compound; space group; case; method; result
h-BN; P63/mmc; interstitial Ni; DD-RSH-CAM; "distance from the Ni atom to its nearest neighbour, N (charge +2) 2.20 Å; distance from the Ni atom to its nearest neighbour, N (charge +1) 2.23 Å; distance from the Ni atom to its nearest neighbour, N (charge 0) 1.94 Å; distance from the Ni atom to its nearest neighbour, B (charge -2) 2.00 Å"
ordered In0.125Al0.875N; No. 8; Ni_Al, ordered alloy, Wyckoff position 2a, coordinated by 4 N at an average distance of 1.91 Å; r2SCAN; "distance from the Ni atom to its nearest neighbour, N (charge +2) 1.85 Å; displacement of the Ni atom from the lattice site (charge +2) 0.01 Å; distance from the Ni atom to its nearest neighbour, N (charge +1) 1.89 Å; displacement of the Ni atom from the lattice site (charge +1) 0.01 Å; distance from the Ni atom to its nearest neighbour, N (charge 0) 1.94 Å; displacement of the Ni atom from the lattice site (charge 0) 0.01 Å"